With r²SCAN+U shifted to the HSE06 gap, we obtain for monoclinic MnLa₂O₅ (P2₁/c) a long-wavelength refractive index of 2.33, an electronic dielectric constant of 5.44, a refractive index at 589 nm of 2.45, a birefringence in the long-wavelength limit of 0.047, a birefringence value (Δn) at λ = 589 nm of 0.072 and a νd of 13.
Calculations on C22H24CoN4O8 (P-1) with r²SCAN+rVV10 yield a cobalt electric field gradient (Vzz) of 11.5 ×10²¹ V/m², a η of the EFG at Co of 0.26, an unsigned quadrupole coupling constant (QCC) of Co of 117 MHz and a highest Co NQR frequency of 24.9 MHz.